crystal; space group; case; functional; remark; result
perovskite-phase NaNbO3; -; unstressed R3c cell, pseudocubic setting a ≤ b ≤ c, monodomain, constant strain, 0 K; LDA; "the same calculation in r2SCAN+rVV10 missed its lab check; functionals give different space groups; the cell is polar, so this may be a frozen ferroelectric's response"; "lowest eigenvalue of ε(0) 40.1; second-largest principal static dielectric constant 57.3; largest principal zero-frequency dielectric constant 58.0"
amorphous HfO2 between TaN(001) electrodes with 4.8 more O per nm²; -; "Hf atom (bonded to 7 O at 2.02 to 2.49 Å; 2.4 Å from the defect's centre; 3.0 Å into the amorphous HfO2 from the electrode's outer plane) at an O vacancy (2.0 Å into the amorphous HfO2 from the electrode's outer plane) in a stack"; PBEsol ΔSCF on r2SCAN geometries; "atoms' shifts narrowly missed their lab check; one small model of the interface; the stack has a lower, rebuilt form; includes a wider rearrangement of the stack; atoms move off their sites; a lower structure may be missing; a final state screened by an electron from the metal, up to 1 eV under the poorly screened one; the frozen core made Hf's shifts 21% too large in test molecules"; "Hf 4f core-level shift relative to the same atom in the defect-free structure 0.12 eV; Hf 4f ΔBE, initial-state part (with defect minus without, same atom) 0.29 eV; screening part of the defect-induced Hf 4f core-level shift (same atom, with vs. without the defect) -0.17 eV"
the gas-phase dissociative ionization e⁻ + SiHF2I → SiHF2⁺ + I + 2 e⁻; -; -; r2SCAN-D4//ωB97X-D3(BJ); not checked against measurements; reaction threshold energy from thermochemistry at 0 K 11.82 eV
electron-induced heterolytic cleavage of gas-phase RhBr into the Rh cation and the Br anion; -; -; PBE0-D3(BJ)//ωB97X-D3(BJ); "not checked against measurements; an atom's spin-orbit lowering may be too small"; reaction threshold energy from thermochemistry at 0 K 7.36 eV
the gas-phase dissociation MoO2Cl2(OMe2)⁺ (in loosely held pieces) → MoO2Cl(OMe2) + Cl⁺; -; -; ωB97M-V//ωB97X-D3(BJ); not checked against measurements; dissociation energy D_0 6.58 eV
a-InZnO (In:Zn = 2:1); -; In atom (bonded to 6 O at 2.05 to 2.42 Å), pristine, quenched model 1; LAK on r2SCAN geometries; "such values missed their lab check, which had only other elements; a learned potential made the glass"; ¹¹⁵In nuclear quadrupole coupling constant (C_Q) -326 MHz
Q³ α-cristobalite SiO2(101) surface (4.9 SiOH nm⁻²); -; band of the O-H stretch of hydrogen-bonded OH bonded to Si (one mode per cell) at the reacting site after the step O-H* + InMe3 → O-InMe2* + CH4, lateral cell size 1.6 nm²; r2SCAN+rVV10; "such values missed their lab check in r2SCAN+rVV10; the product may have lower forms"; "ν̃_harm 3516 cm^-1; ω_harm (D in place of H) 2564 cm^-1"
the reaction Ti(CH3CH(CH3)O)* → Ti* + CH3CH(CH3)O* on Si-terminated C49-TiSi2(021) (axes a < c < b); -; -; RPBE//rev-vdW-DF2; this method puts whole depositions too far uphill; ΔE_rxn (species adsorbed separately) 0.87 eV
PdBi; P63/mmc; -; r2SCAN+SOC + Boltzmann transport; the same calculation in r2SCAN missed its lab check; "phonon-limited electrical resistivity along a at 673 K 31.7 μΩ·cm; phonon-limited electrical resistivity along c at 673 K 40.3 μΩ·cm; average electrical resistivity over crystal directions at 673 K, phonon scattering only 34.1 μΩ·cm"
amorphous InGaZnO4 at zero adsorbate coverage; -; "etch step *GaF2 + HF(g) → *GaF2-F + H (on 1 O) (HF splitting its H-F bond; once the site has reacted with 2 HF), lateral cell area of 1.16 nm²"; HSE06-D3(BJ)//r2SCAN+rVV10; "not checked against measurements; a lower path may exist; a surface atom is also pulled from its site; one patch of a glass that a learned potential made"; "barrier height measured from the adsorbed state 0.64 eV; transition state energy with respect to the separated reactants 0.12 eV"
aqueous-phase Si-N cleavage by HF + HCl in Si(NH2)3-NH2 (SiN cluster model); -; associative reaction path, 1 M etchant as a preformed complex, 3 added explicit waters; DLPNO-CCSD(T)/CBS//B3LYP-D4 plus ωB97M-V/SMD solvation; this method missed its lab check; "ΔG of the reactant complex vs. separated reactants (25 °C) -43.2 kJ/mol; ΔG‡(TS1) vs. separated reactants (Si–F formation, 25 °C) -27.8 kJ/mol; relative Gibbs energy of intermediate 1 (adduct, 25 °C, separated reactants = 0) -135.4 kJ/mol; Gibbs free energy change from the separated reactants to the second intermediate, an adduct, at 25 °C -136.4 kJ/mol; Gibbs energy at 25 °C of the second transition state, where the silicon–nitrogen bond breaks, referenced to infinitely separated reactants -93.2 kJ/mol; ΔG of the product complex vs. separated reactants (25 °C) -168.2 kJ/mol"
free pair of neutral scandium and zinc atoms; -; lowest electronic state found, relative to the separated-atom limit; scalar-relativistic MP2; not checked against measurements; "interaction energy at a separation of 1.8 Å 4.660 eV; interaction energy at a separation of 2 Å 2.476 eV; interaction energy at a separation of 2.2 Å 1.429 eV; interaction energy at a separation of 2.4 Å 0.768 eV; interaction energy at a separation of 2.6 Å 0.327 eV"
rutile-phase TiO2 doped substitutionally with 2 La in place of Ti and interstitially with 2 H per 8 formula units; -; minimum-energy configuration among those sampled, fully optimized, P-1 symmetry, axes as in undistorted rutile, ordered a ≤ b; PBEsol on r2SCAN+rVV10 geometries; "this method missed its lab check; the rutile cell is probably only metastable; the rutile cell is partly reconstructed"; "optical dielectric constant ε_opt (E ∥ a) 5.14; optical dielectric constant along the b axis 5.31; optical dielectric constant along the c axis 5.74"
cyclo[CH(CH2CH3)CH2CH2CH2CH2] adsorbed on Si-terminated NiSi2(111); -; -; r2SCAN+rVV10//rev-vdW-DF2; the same calculation in rev-vdW-DF2 missed its lab check; "adsorption energy (negative values indicate binding) -0.54 eV; formation energy ΔEf with respect to gaseous CH4 and H2 4.73 eV"
osmium (Os); No. 194; free-standing 0.87 nm diameter [10-10] nanowire, 20 atoms per unit cell; RPBE on rescaled r2SCAN geometries; not checked against measurements; "E − E_bulk per atom at 0 K 1.460 eV atom⁻¹; energy relative to bulk, normalised to the nominal surface area (T = 0 K) 3.55 J m-2"
decomposition of chemisorbed or physisorbed CH3CHCH2 to surface-bound CH3CHCH and H on Hf/N-terminated HfN(100); -; -; rev-vdW-DF2; "this method missed its lab check; the program warned about an electronic state"; "activation energy from the adsorbed reactant 0.94 eV; transition-state energy referenced to the vapor-phase reactant 0.01 eV"